We ran HSE06 ΔSCF on r2SCAN geometries on a Zn atom (with a share of the trapped electrons; neighbours O at 2.02, 2.03 and 2.07 Å; nearest metal Ga at 2.63 Å; 1.59 Å from the defect) at an O vacancy holding one H (charge -1; as H on metal; the missing O was bonded to 1 Ga and 2 Zn; nearest metals Zn at 1.3 Å, Zn at 1.6 Å, Ga at 1.7 Å, In at 3.1 Å and Zn at 3.5 Å) in low-density amorphous InGaZnO4 (5.24 g/cm³) (remark: not checked against measurements; a learned potential made the glass; metals trap two of the electrons, and in HSE06 such forms are almost never as stable as charge +1; without the cell's charged background, about 0.2 eV higher per unit of positive charge) and found that its core-level Zn 2p binding-energy shift (relative to its element's mean in the defect-free film) is -0.13 eV.